Computed values

FeAlH3 in Cmcm, #63 | r²SCAN+rVV10 | mh* along c 0.16 m₀ | mh* (∥ a) 0.95 m₀ | hole effective mass along b 15 m₀